Within binary-encounter-Bethe (BEB) theory on G0W0 levels//ωB97X-D3(BJ), gaseous LaCl3(NHMe2) (name: trichloro(dimethylamine)lanthanum) (remark: not checked against measurements) is found to have a total electron-impact ionization cross section at 100 eV of 23.4 Å², a total electron-impact ionization cross section at 200 eV of 18.1 Å², a total electron-impact ionization cross section at 500 eV of 10.4 Å² and a total electron-impact ionization cross section at 1000 eV of 6.24 Å².

gaseous AuCl2 (name: gold dichloride) was studied in binary-encounter-Bethe (BEB) theory on G0W0 levels//ωB97X-D3(BJ) (remark: not checked against measurements), where its total electron-impact ionization cross section at 100 eV equals 12.3 Å², its total electron-impact ionization cross section at 200 eV equals 9.84 Å², its total electron-impact ionization cross section at 500 eV equals 5.82 Å² and its total electron-impact ionization cross section at 1000 eV equals 3.54 Å².

gaseous NiBr2 (name: nickel dibromide) was studied in binary-encounter-Bethe (BEB) theory on G0W0 levels//ωB97X-D3(BJ) (remark: not checked against measurements), where its total electron-impact ionization cross section at 100 eV equals 10.8 Å², its total electron-impact ionization cross section at 200 eV equals 8.73 Å², its total electron-impact ionization cross section at 500 eV equals 5.36 Å² and its total electron-impact ionization cross section at 1000 eV equals 3.34 Å².

Within binary-encounter-Bethe (BEB) theory on G0W0 levels//ωB97X-D3(BJ), gaseous SiCl3(NHMe) (name: trichloro(methylamino)silane) (remark: not checked against measurements) is found to have a total electron-impact ionization cross section at 100 eV of 17.4 Å², a total electron-impact ionization cross section at 200 eV of 13.5 Å², a total electron-impact ionization cross section at 500 eV of 7.77 Å² and a total electron-impact ionization cross section at 1000 eV of 4.67 Å².

Within binary-encounter-Bethe (BEB) theory on Hartree-Fock orbitals with an ωB97M-V threshold, gaseous WCl4(OiPr)2 (name: tetrachlorodiisopropoxotungsten) (remark: not checked against measurements) is found to have a total electron-impact ionization cross section at 100 eV of 32.8 Å², a total electron-impact ionization cross section at 200 eV of 26.4 Å², a total electron-impact ionization cross section at 500 eV of 15.6 Å² and a total electron-impact ionization cross section at 1000 eV of 9.47 Å².

gaseous InHBr2 (name: dibromohydridoindium) was studied in binary-encounter-Bethe (BEB) theory on G0W0 levels//ωB97X-D3(BJ) (remark: not checked against measurements), where its total electron-impact ionization cross section at 100 eV equals 12.3 Å², its total electron-impact ionization cross section at 200 eV equals 9.51 Å², its total electron-impact ionization cross section at 500 eV equals 5.56 Å² and its total electron-impact ionization cross section at 1000 eV equals 3.38 Å².

Within binary-encounter-Bethe (BEB) theory on G0W0 levels//ωB97X-D3(BJ), gaseous SeO2Cl (name: chlorodioxoselenium) (remark: not checked against measurements) is found to have a total electron-impact ionization cross section at 100 eV of 9.39 Å², a total electron-impact ionization cross section at 200 eV of 7.71 Å², a total electron-impact ionization cross section at 500 eV of 4.64 Å² and a total electron-impact ionization cross section at 1000 eV of 2.84 Å².

gaseous GeF4(thf) (name: tetrafluoro(tetrahydrofuran)germanium) was studied in binary-encounter-Bethe (BEB) theory on G0W0 levels//ωB97X-D3(BJ) (remark: not checked against measurements), where its total electron-impact ionization cross section at 100 eV equals 18.6 Å², its total electron-impact ionization cross section at 200 eV equals 16.0 Å², its total electron-impact ionization cross section at 500 eV equals 10.1 Å² and its total electron-impact ionization cross section at 1000 eV equals 6.28 Å².

Within binary-encounter-Bethe (BEB) theory on G0W0 levels//ωB97X-D3(BJ), gaseous GeS2 (name: germanium disulfide) (remark: not checked against measurements) is found to have a total electron-impact ionization cross section at 100 eV of 10.1 Å², a total electron-impact ionization cross section at 200 eV of 7.36 Å², a total electron-impact ionization cross section at 500 eV of 4.04 Å² and a total electron-impact ionization cross section at 1000 eV of 2.38 Å².